Simulation summary

Q: What does GGA-PBEsol give for Ni12Zn3Ge in Im-3m, #229?
A: The theoretical density is 9.229 g/cc, the mean nearest-neighbor separation is 2.485 angstrom, the unit-cell edge length a is 7.048 angstrom, the Ge–neighbour distance averaged over the 12 closest atoms is 2.484 angstrom and the Zn–neighbour distance averaged over the 12 closest atoms is 2.495 angstrom.

Q: What does r2SCAN+D3(BJ) give for Ga8Te5S3 in Pm, #6?
A: The theoretical density is 4.937 g/cc, the mean nearest-neighbor separation is 2.455 angstrom, the unit-cell edge length a is 6.692 angstrom, the b is 3.904 angstrom, the lattice constant c is 16.66 angstrom and the angle between the a and c axes of the conventional cell is 93.23 degrees.

Q: What does GGA-PBEsol give for Ga2AlTe4 in I-42m, #121?
A: The theoretical density is 5.209 g/cc, the mean nearest-neighbor separation is 2.654 angstrom, the unit-cell edge length a is 6.079 angstrom, the lattice constant c is 11.68 angstrom and the Ga–neighbour distance averaged over the 4 closest atoms is 2.707 angstrom.

Q: What does r²SCAN give for Zr3Co4Si4 in Immm?
A: The theoretical density is 6.731 g/cc, the mean nearest-neighbor separation is 2.441 angstrom, the unit-cell edge length a is 3.772 angstrom, the b is 6.426 angstrom, the lattice constant c is 12.66 angstrom and the Zr–neighbour distance averaged over the 6 closest atoms is 2.745 angstrom.

Task: estimate the r²SCAN result for La4In2O in I4/mmm, #139.
Answer: theoretical density 6.275 g/cc, mean nearest-neighbor separation 2.866 angstrom, unit-cell edge length a 4.928 angstrom, lattice constant c 17.46 angstrom and In–neighbour distance averaged over the 9 closest atoms 3.468 angstrom

Q: What does r²SCAN give for CoMg2In2 in P4/mmm, #123?
A: The theoretical density is 4.906 g/cc, the mean nearest-neighbor separation is 2.617 angstrom, the unit-cell edge length a is 4.885 angstrom, the lattice constant c is 4.782 angstrom, the In–neighbour distance averaged over the 2 closest atoms is 2.443 angstrom and the Mg–neighbour distance averaged over the 2 closest atoms is 2.905 angstrom.

Q: What does r²SCAN give for Mg4ZnHg3F8 in R-3m, #166?
A: The theoretical density is 5.670 g/cc, the mean nearest-neighbor separation is 2.272 angstrom, the unit-cell edge length a is 6.156 angstrom, the lattice constant c is 24.53 angstrom, the Hg–neighbour distance averaged over the 12 closest atoms is 3.353 angstrom and the Zn–neighbour distance averaged over the 12 closest atoms is 3.353 angstrom.

Q: What does HSE06 give for Ag4SiGeTe6 in Cm, #8?
A: The theoretical density is 5.782 g/cc, the mean nearest-neighbor separation is 2.617 angstrom, the unit-cell edge length a is 7.734 angstrom, the b is 13.30 angstrom, the lattice constant c is 7.247 angstrom and the angle between the a and c axes of the conventional cell is 90.22 degrees.

Q: What does r²SCAN give for HgAlBSnO6 in R3, #146?
A: The theoretical density is 6.324 g/cc, the mean nearest-neighbor separation is 1.671 angstrom, the unit-cell edge length a is 5.120 angstrom, the lattice constant c is 15.72 angstrom, the B–neighbour distance averaged over the 3 closest atoms is 1.399 angstrom and the Al–neighbour distance averaged over the 3 closest atoms is 1.682 angstrom.

Task: estimate the r²SCAN result for Y2Ga6As7N in Amm2, #38.
Answer: theoretical density 5.359 g/cc, mean nearest-neighbor separation 2.391 angstrom, unit-cell edge length a 9.873 angstrom, b 8.141 angstrom, lattice constant c 8.748 angstrom and N–neighbour distance averaged over the 3 closest atoms 1.957 angstrom

Q: What does r²SCAN give for Sr2TeSeV4O16 in C2/m, #12?
A: The theoretical density is 3.851 g/cc, the mean nearest-neighbor separation is 1.806 angstrom, the unit-cell edge length a is 16.82 angstrom, the b is 5.721 angstrom, the lattice constant c is 8.593 angstrom and the angle between the a and c axes of the conventional cell is 118.6 degrees.

Task: estimate the r²SCAN result for Sc5GeS5 in C2/m, #12.
Answer: theoretical density 3.480 g/cc, mean nearest-neighbor separation 2.597 angstrom, unit-cell edge length a 11.77 angstrom, b 5.259 angstrom, lattice constant c 7.435 angstrom and angle between the a and c axes of the conventional cell 108.4 degrees

Q: What does GGA-PBEsol give for Co2Os2Ga in Cm, #8?
A: The theoretical density is 15.28 g/cc, the mean nearest-neighbor separation is 2.502 angstrom, the unit-cell edge length a is 8.187 angstrom, the b is 3.664 angstrom, the lattice constant c is 5.742 angstrom and the angle between the a and c axes of the conventional cell is 134.2 degrees.

Q: What does r²SCAN give for Sc8As2Se5S in Immm?
A: The theoretical density is 4.809 g/cc, the mean nearest-neighbor separation is 2.693 angstrom, the unit-cell edge length a is 7.701 angstrom, the b is 7.707 angstrom, the lattice constant c is 10.90 angstrom and the Se–neighbour distance averaged over the 6 closest atoms is 2.740 angstrom.

Q: What does r²SCAN give for Ti8Ta4CoNi3 in I4/mmm?
A: The theoretical density is 9.027 g/cc, the mean nearest-neighbor separation is 2.661 angstrom, the unit-cell edge length a is 5.961 angstrom, the lattice constant c is 13.89 angstrom, the Ni–neighbour distance averaged over the 8 closest atoms is 2.600 angstrom and the Co–neighbour distance averaged over the 8 closest atoms is 2.589 angstrom.

Task: estimate the r²SCAN result for LaAgSe2O8 in P-3m1, #164.
Answer: theoretical density 4.458 g/cc, mean nearest-neighbor separation 1.793 angstrom, unit-cell edge length a 5.489 angstrom, lattice constant c 7.605 angstrom and Se–neighbour distance averaged over the 4 closest atoms 1.656 angstrom

Task: estimate the GGA-PBEsol result for NaSrBO3 in C2/m.
Answer: theoretical density 3.870 g/cc, mean nearest-neighbor separation 1.726 angstrom, unit-cell edge length a 9.140 angstrom, b 5.411 angstrom, lattice constant c 6.029 angstrom and angle between the a and c axes of the conventional cell 102.8 degrees
As measured, NaSrBO3 (P21/c) has a density of 3.824 g/cm³ (X-ray density, powder X-ray diffraction).

Task: estimate the r²SCAN result for Cu2Sn2As3Sb in C2.
Answer: theoretical density 5.879 g/cc, mean nearest-neighbor separation 2.450 angstrom, unit-cell edge length a 12.95 angstrom, b 5.875 angstrom, lattice constant c 5.816 angstrom and angle between the a and c axes of the conventional cell 114.8 degrees

Task: estimate the r²SCAN result for Sr4Au6AlGa in Fmm2, #42.
Answer: theoretical density 8.888 g/cc, mean nearest-neighbor separation 2.829 angstrom, unit-cell edge length a 8.152 angstrom, b 9.250 angstrom, lattice constant c 16.14 angstrom and Ga–neighbour distance averaged over the 3 closest atoms 2.593 angstrom

Q: What does r²SCAN give for LaAgW2O8 in I-4, #82?
A: The theoretical density is 7.315 g/cc, the mean nearest-neighbor separation is 1.917 angstrom, the unit-cell edge length a is 5.402 angstrom, the lattice constant c is 11.55 angstrom and the W–neighbour distance averaged over the 4 closest atoms is 1.799 angstrom.

Q: What does r²SCAN give for Pd5ZnBi in P4/mmm?
A: The theoretical density is 11.16 g/cc, the mean nearest-neighbor separation is 2.737 angstrom and the Zn–neighbour distance averaged over the 12 closest atoms is 2.756 angstrom.

Q: What does r²SCAN give for MgIn3Ga2O8 in Imm2, #44?
A: The theoretical density is 6.111 g/cc, the mean nearest-neighbor separation is 2.055 angstrom, the unit-cell edge length a is 6.124 angstrom, the b is 6.399 angstrom, the lattice constant c is 8.823 angstrom and the Ga–neighbour distance averaged over the 4 closest atoms is 2.030 angstrom.

Task: estimate the r²SCAN result for HfZrNiGeSi in Cm, #8.
Answer: theoretical density 8.856 g/cc, mean nearest-neighbor separation 2.481 angstrom, unit-cell edge length a 9.798 angstrom, b 3.891 angstrom, lattice constant c 9.561 angstrom and angle between the a and c axes of the conventional cell 118.0 degrees

Q: What does GGA-PBEsol give for Ra2Na3AgSi2S8 in P2?
A: The theoretical density is 4.051 g/cc, the mean nearest-neighbor separation is 2.416 angstrom, the unit-cell edge length a is 6.946 angstrom, the b is 7.997 angstrom, the lattice constant c is 6.949 angstrom and the angle between the a and c axes of the conventional cell is 90.50 degrees.

Task: estimate the HSE06+D3 result for In2AlTe3 in C2/m, #12.
Answer: theoretical density 5.134 g/cc, mean nearest-neighbor separation 2.705 angstrom, unit-cell edge length a 18.26 angstrom, b 4.234 angstrom, lattice constant c 11.00 angstrom and angle between the a and c axes of the conventional cell 103.4 degrees

Q: What does r²SCAN give for Pd3NiGe8 in C2, #5?
A: The theoretical density is 7.918 g/cc, the mean nearest-neighbor separation is 2.541 angstrom, the unit-cell edge length a is 5.935 angstrom, the b is 11.43 angstrom, the lattice constant c is 5.927 angstrom and the angle between the a and c axes of the conventional cell is 90.01 degrees.

Q: What does r²SCAN give for Ni2Co3Cu3Al8 in Amm2, #38?
A: The theoretical density is 6.083 g/cc, the mean nearest-neighbor separation is 2.450 angstrom, the unit-cell edge length a is 5.713 angstrom, the b is 5.675 angstrom, the lattice constant c is 11.80 angstrom and the Cu–neighbour distance averaged over the 8 closest atoms is 2.505 angstrom.

Q: What does r²SCAN give for ZnIn2SiN4 in Fmm2, #42?
A: The theoretical density is 6.162 g/cc, the mean nearest-neighbor separation is 1.899 angstrom and the Zn–neighbour distance averaged over the 4 closest atoms is 2.105 angstrom.

Task: estimate the r²SCAN result for Sr2Pb2Sb2O in I4mm, #107.
Answer: theoretical density 6.905 g/cc, mean nearest-neighbor separation 2.764 angstrom, unit-cell edge length a 4.912 angstrom, lattice constant c 16.93 angstrom, ⟨dNN⟩ for Sr 2.461 angstrom and ⟨dNN⟩ for Pb 2.888 angstrom

Task: estimate the r²SCAN result for MnFeCo3PtNi2 in P2/m.
Answer: theoretical density 10.46 g/cc, mean nearest-neighbor separation 2.501 angstrom, unit-cell edge length a 5.266 angstrom, b 3.395 angstrom, lattice constant c 5.328 angstrom and angle between the a and c axes of the conventional cell 90.64 degrees

Q: What does r²SCAN give for Ba6GaBi2 in P-62m, #189?
A: The theoretical density is 5.550 g/cc, the mean nearest-neighbor separation is 3.623 angstrom, the unit-cell edge length a is 9.251 angstrom, the lattice constant c is 5.295 angstrom and the Bi–neighbour distance averaged over the 9 closest atoms is 3.736 angstrom.

Task: estimate the GGA-PBEsol result for NaLi3H4Se4 in P2, #3.
Answer: theoretical density 2.644 g/cc, mean nearest-neighbor separation 1.878 angstrom, unit-cell edge length a 5.906 angstrom, b 5.838 angstrom, lattice constant c 6.666 angstrom and angle between the a and c axes of the conventional cell 96.35 degrees